Simulation summary

Crystal, Symmetry, Method, Bulk modulus B [GPa]
Al2 Sc1 V1, No. 47, MACE-MPA-0 (machine-learned potential), 103
Ga1 In4 P2 Sb3, No. 44, PET-OMAD-S (machine-learned potential), 50
As3 Ga1 In5 P3, No. 8, PET-OMAD-S (machine-learned potential), 60
Al2 Ga1 In2 Sb5, No. 160, PBE, 42